{"compound": "an O vacancy with added N near the interface of amorphous Al2O3 on amorphous SiO2", "system": "1.2 Å into the amorphous Al2O3 from interface 1", "method": "TASK", "remark": "one site in one model; the same calculation in HSE06 missed its lab check", "thermodynamic transition level ε(0/-1) relative to the valence band maximum of amorphous Al2O3 [eV]": 1.52}